Computed values

TaCo₂B₄ in #71; PET-OMat-S (machine-learned potential) (remark: without LO-TO splitting); maximum zone-center phonon frequency (no LO-TO splitting): 796 cm⁻¹
In₄GaAsSb₄ in #160; DFT-PBEsol (remark: without LO-TO splitting); maximum zone-center phonon frequency (no LO-TO splitting): 206 cm⁻¹
V₂MnRu₃ in #123; MACE-MPA-0 (machine-learned potential) (remark: not the ground state; without LO-TO splitting); maximum zone-center phonon frequency (no LO-TO splitting): 258 cm⁻¹
VNi in #129; PET-OMat-S (machine-learned potential) (remark: without LO-TO splitting); maximum zone-center phonon frequency (no LO-TO splitting): 315 cm⁻¹